DFT results

free-standing brookite TiO2(001) slab with 6 cation layers, indexed on a 9.2 × 5.4 × 5.1 Å cell, with 1 × (3 O replaced by 2 N) on each face per 50 Å² cell by r2SCAN+rVV10 (remark: not checked against measurements) -> in-plane surface stress τ in the direction of the 5.44 Å cell vector (positive in tension) -1.06 N/m, surface stress σs perpendicular to the 5.44 Å cell vector (negative if compressive) -0.82 N/m, abs. shear surface stress (along the 5.44 Å cell axis) 0.80 N/m